Calculated properties

compound	case	method	remark	result
SiHCl2 on Co/Si-terminated CoSi(100) in the presence of preadsorbed chlorine (8.5 × 10¹⁴ atoms/cm²)	1.17 nm² cell	rev-vdW-DF2	the surface itself rearranges; the layer rearranges into a higher form than its reference, and a lower one may exist	nearest surface Co distance from adsorbate Si 2.33 Å; d_max(Cl-Si) within the adsorbate 2.12 Å; silicon–hydrogen bond length in the adsorbate 1.48 Å
Co(0001) with adsorbed SiCl(CH3)2	-	rev-vdW-DF2	some starts fell apart, so it may be short-lived	nearest surface Co distance from adsorbate Si 2.25 Å; nearest surface Co distance from adsorbate Cl 2.40 Å; carbon–silicon bond length in the adsorbate 1.89 Å; silicon–chlorine bond length in the adsorbate 2.25 Å
SiH3SiHSiH3 on Si-terminated CoSi2(111)	-	rev-vdW-DF2	a bond is so stretched that an adsorbate may be little more than its pieces; some starts fell apart, so it may be short-lived	nearest surface Co distance from adsorbate Si 2.33 Å; minimum Si-Si bond length between adsorbate and surface 2.48 Å; nearest surface Co distance from adsorbate H 1.57 Å; nearest surface Si distance from adsorbate H 1.77 Å; d_max(Si-H) within the adsorbate 1.51 Å; maximum Si-Si bond length within the adsorbate 2.51 Å